Computed values

Calculations on Pb3Sn2SSe4 in R3m with r2SCAN meta-GGA yield a formation energy of -0.56 eV/atom.